Compound & Space group & Theory & Heat of formation [eV atom⁻¹] \\
\hline
CuVMo3S8 & R3m & DFT (r2SCAN) & -0.86 \\
monoclinic Al9O12(AsO4) & P2_1, monoclinic & DFT (r2SCAN) & -3.02 \\
triclinic BiVMoO7 & P-1, triclinic & r2SCAN+rVV10 & -2.12 \\
FePt2 & Immm & DFT (r2SCAN) & -0.28 \\